DFT results

| Compound | Symmetry | System | Functional | Remark | Result |
|---|---|---|---|---|---|
| rhombohedral barium titanium oxide | R3m | Cd_Ti | HSE06 | the host's gap is unsure | E(0/2-) - E_VBM 0.93 eV; E_CBM - E(0/2-) 3.23 eV |
| an extra La atom in amorphous ZrSiO4 | - | mean over cells' lowest sites | PBEsol on r2SCAN geometries | not checked against measurements; a learned potential made the glass; charge or spin leaves the guest in some cells | E(3+/2+) - E_VBM 2.93 eV |